Calculated properties

1. FrZnVP6O18 [#1]: r²SCAN+U magnetic moment per atom 0.07 μB/atom
2. Fe(NH3)2C2O4 [#15]: r²SCAN+U+rVV10 magnetic moment per atom 0.00 μB/atom
3. FePd2Pt [#123]: r2SCAN meta-GGA magnetic moment per atom 1.01 μB/atom
4. Cs2CdVBr6 [#225]: r²SCAN+U+rVV10 magnetic moment per atom 0.00 μB/atom
5. Ba2Sr2In3 [#166]: r2SCAN meta-GGA magnetic moment per atom 0.14 μB/atom
6. URuS3 [#62]: r2SCAN meta-GGA magnetic moment per atom 0.00 μB/atom
7. Mn2FeAl [#99]: r2SCAN meta-GGA magnetic moment per atom 0.78 μB/atom
8. KCu2MnCl8 [#2]: r²SCAN+U+rVV10 magnetic moment per atom 0.00 μB/atom
9. Tl2MnSb2S6 [C2/m]: r²SCAN+rVV10 magnetic moment per atom 0.29 μB/atom
10. MnGa5 [#140]: r2SCAN meta-GGA magnetic moment per atom 0.00 μB/atom
11. V14WCr [#65]: r2SCAN meta-GGA magnetic moment per atom 0.00 μB/atom
12. Ti2TaCo [#123]: r2SCAN meta-GGA magnetic moment per atom 0.19 μB/atom